r²SCAN ΔSCF on r²SCAN+rVV10 geometries gives a C atom (bonded to 2 H and 2 C) of intact adsorbed EtCOOH on fluorinated monoclinic HfO2(-111) surface (18.3 F/nm²) (adsorption density 0.76 nm⁻²) (remark: not checked against measurements; the surface is metastable, as it has a lower form; a bond of the surface opens) a core-level C 1s binding-energy shift (relative to C bonded to 2 H and 2 C in gaseous EtCOOH) of 0.26 eV, an initial-state part of the C 1s shift (relative to C bonded to 2 H and 2 C in gaseous EtCOOH) of 1.24 eV and a final-state (screening) part of the C 1s shift (relative to C bonded to 2 H and 2 C in gaseous EtCOOH) of -0.98 eV. rev-vdW-DF2 predicts that the band of the symmetric C-H stretch of CH2 bonded to two C (mixed with the C-H stretch of CH2 bonded to two C; one mode per cell) at the reacting site after the step O-H* + Ir(MeCp)(chd) → O-Ir(chd)* + MeCpH (chd = 1,3-cyclohexadiene) on alpha-cristobalite SiO2 (101) surface carrying 4.9 × 10¹⁴ single silanols/cm² (A_cell = 1.6 nm²) (remark: such values missed their lab check in r2SCAN+rVV10; the product may have lower forms) has an ω_harm of 2914 1/cm.